Fr2Se3 (space group Cmc21)
functional: TASK
hole eff. mass (directional harmonic avg.): 4.057 mₑ

Zr8N3O2 (space group C2/m), Sn dopant on a Zr site (next to 2 N and 2 O), 1 in 16
functional: GAM
N(E) within ~0.4 eV of EF: 0.472 states/eV per atom

ScRu3Sn2 (space group P-3m1)
functional: PBEsol
atomic volume: 16.0 Å3/atom

CdSiSb2, (110) surface slab, about 9 Å thick (on the ordered crystal's own axes), with P for the outermost Sb
functional: SG4
VBM depth below vacuum: 4.82 eV